First-principles data

Crystal, Symmetry, Theory, Remark, Formation energy from the elements [eV per atom]
orthorhombic MgLa₂O₄, Imma, BEEF-vdW, -, -3.17
orthorhombic VRuIr₂O₈, Immm, SCAN, doubtful: it includes the strain energy of another functional's geometry, -1.45
orthorhombic Ba₂Zn₃Sn, Pmm2, HSE, doubtful: it includes the strain energy of another functional's geometry, -0.34
monoclinic AlInSiS, Cc, MS2, doubtful: it includes the strain energy of another functional's geometry, -0.31
HfV2S4Se2, P-3m1, r²SCAN+D3(BJ), -, -1.24
orthorhombic KNaAu₂Te₂, Amm2, HSE, -, -0.66
ScPt2Al, P63/mmc, GGA-PBEsol, -, -1.16
tetragonal ordered Ga₀.₈Al₀.₂Sb, I4̄, HSE, -, -0.26